First-principles data

We ran Meep, on r2SCAN on Y5In3 (P63/mcm, hexagonal) and found that its dense L/S contrast of the mask is 92.6 % and its mask's best-focus shift between two pitches is 11.7 nm.